Q: What does PET-MAD-S 1.6 (machine-learned potential) give for Al₄P₂SbAs (space group Pm, No. 6)?
A: The energy of mixing from Al2PAs and Al2PSb in the R3m structure is 14.15 meV/atom.